- AgNCO [Cmcm], Cr substituting for Ag, 25% Cr: mTASK (remark: doubtful: the moment doesn't fit the electron count, so bands are partly filled on this k-mesh) total magnetization of the cell 4.637 μ_B, largest local spin magnetic moment μ_spin 4.081 μ_B
- CuC4N2H4Cl2 [C2/m, no. 12]: BEEF-vdW calculated electronic band gap 0.53 eV
- Rb2TeBr4I2 [I4/m], (101) surface, 6.4 Å film: HSE06 hybrid DFT calculated electronic band gap 2.90 eV
- Na2ZnSiSe4 [I-4, no. 82]: DFT-LDA (remark: doubtful: it includes the strain energy of another functional's geometry) formation energy from the elements -0.78 eV atom⁻¹
- SRO [I4/mcm, no. 140], Ir(Ru), substituted fraction x = 1/8: AM05 density of electronic states g(E) within roughly 0.4 eV on either side of the Fermi level 0.614 states/eV per atom, spin polarization near the Fermi level -13.31 %, total magnetization of the cell 11.34 μ_B, largest local spin magnetic moment μ_spin 1.108 μ_B
- strontium metatantalate [P4/mmm, no. 123], neutral Sr(i), calculated in a cell of 36 atoms: DFT (PBEsol) (remark: doubtful) total magnetization of the cell 0.188 μ_B, largest local spin magnetic moment μ_spin 0.011 μ_B
- hexagonal InGaO3, Ni(Ga), substituted fraction x = 1/8: HSE06 hybrid DFT calculated HOMO-LUMO energy gap ΔE_HL 1.653 eV, total magnetization of the cell 1 μ_B, largest local spin magnetic moment μ_spin 0.913 μ_B
- Sr3Al11 [C2/m], Ga substituting for Al (12-fold site), 1 in 22: DFT (PBEsol) density of electronic states g(E) within roughly 0.4 eV on either side of the Fermi level 0.384 states/eV per atom